SiO<sub>2</sub>/Si(111), Si atom (bonded to 4 Si at 2.34 to 2.35 Å; 2.6 Å from the defect's centre; 1.3 Å into the Si from the interface) at interstitial H (charge -1; 3.0 Å into the Si from the interface) in a stack
functional: r2SCAN ΔSCF on HSE06 geometries
remark: atoms' shifts narrowly missed their lab check; one small model of the interface; the frozen core made Si's shifts 12% too large in test molecules
ΔE<sub>B</sub>(Si 2p) referenced to the mean E<sub>B</sub> inside the Si without the defect: -0.71 eV